CuPt-ordered InGaAs₂, Sn-for-As substitution (next to 1 Ga and 3 In), substituted fraction x = 1/14 by GGA-PBEsol → cell length a 4.165 Å, unit cell dimension c 20.72 Å, average distance from the dopant site to its 4 nearest neighbors 2.673 Å, atomic volume change ΔΩ/Ω0 1.562 %
ZrTiN₂ (R3̄m) by GGA-PBE → cell length a 3.137 Å, unit cell dimension c 30.65 Å